Computed values

formula & space group & case & theory & result \\
\hline
ScPt2Al & P63/mmc & spin-orbit: if heavy & the Boltzmann equation for a metal (r2SCAN, scaled by Ziman's formula, with PBEsol's spin-orbit correction) & phonon contribution to the resistivity at 77 K from Ziman's formula with the r2SCAN functional and any spin-orbit coupling (SOC) correction 4.20 μΩ·cm \\
sodium thallium zinc oxide NaTlZn3O4 & P21/c & temperature: 300 & Boltzmann equation in PET-MAD, on a structure that the potential relaxed and DFT didn't & fractional contribution of the wave-like channel to κ_ph at T = 300 K from the BTE using a machine-learning potential (MLP) 48.39 %; MLIP-BTE ratio of four-phonon to total scattering for heat-conducting modes at T = 300 K 10.5 %; cutoff MFP giving half of the total lattice thermal conductivity at 300 K by the BTE with a machine-learned force field 1.8 nm; κ_L along a at 300 K (MLIP, BTE) 0.79 W/(m·K); κ_ph,b (300 K, MLIP + BTE) 0.76 W/(m·K); κ_ph ∥ c (300 K, BTE, ML potential) 0.96 W/(m·K) \\
ZnGe3Si4As2 & I-4m2 & temperature: 300 & DFT (r2SCAN) & lattice thermal conductivity along [001] at 300 K obtained by solving the BTE with r2SCAN force constants 19.90 W/(m·K); r2SCAN gain in phonon thermal conductivity at 300 K with all elements monoisotopic 13.3 % \\
silver gold tin phosphide Ag2AuSn5P6 & P-3m1 & - & DFT (r2SCAN) & bulk modulus B 77 GPa \\